PBEsol on HSE06 geometries gives titanium on the indium site paired with an oxygen interstitial in c-In2O3 (0 charge state, spin-1/2, at the In site with 6 O neighbors at an average distance of 2.19 Å, near-C1 symmetry) (remark: this charge is never the stable one) a summed spin population Σρ(In) of 0.00 electrons, a summed spin population Σρ(O) of 1.04 electrons and a summed spin population Σρ(Ti) of -0.04 electrons.
DD-PBE0 on HSE06 geometries gives a phosphorus interstitial in InP (S = 1/2 center, net charge +2, symmetry ~C3v) (remark: this charge is never the stable one) a summed spin population Σρ(In) of 0.15 electrons and a summed spin population Σρ(P) of 0.85 electrons.